| Crystal | Space group | Case | Method | Result | experiment |
|---|---|---|---|---|---|
| MnRhCoSi | F-43m | (110) face, film 8.1 angstroms in thickness | HSE06 | theoretical band gap 0.00 eV | - |
| CaZn3Ga | I4mm | Pb substituting for Ga, 1 in 5 | r2SCAN+SOC | substitution energy 0.41 eV | - |
| ZnCr<sub>2</sub>SnO<sub>6</sub> | R3 | neutral vacancy on the O sublattice (site 1 of 2), supercell of 40 atoms | PBEsol | net spin moment of the cell 24 μB; largest spin moment on one atom 2.599 μB | - |
| monoclinic Y2O3 | C2/m | (001) surface, 14.0 Å film | PBEsol | electron affinity 1.50 eV | Y2O3 (Ia-3): electron affinity = 1.84 eV |